Simulation summary

[DFT-PBEsol] Y4BiAs2Se (space group P2/m), neutral Y-on-Bi antisite, 32-atom cell, from the pure elements: defect formation enthalpy ΔHf = 5.35 eV
[optB86b-vdW] GaInPd2Ti2 (space group P-6m2), Ga_In⁰ defect, 36-atom cell, from the pure elements (remark: doubtful: it includes the strain energy of another functional's geometry): defect formation enthalpy ΔHf = -0.78 eV
[MACE-MPA-0 (machine-learned potential)] ZrPbO3 (space group Imma), Pb_Zr⁰ defect, 30-atom cell, from the pure elements: defect formation enthalpy ΔHf = 7.62 eV
[SevenNet-l3i5 (machine-learned potential)] TiZr2Ge2 (space group P4/mbm), Va_Ti⁰ defect, 30-atom cell, from the pure elements: defect formation enthalpy ΔHf = 1.95 eV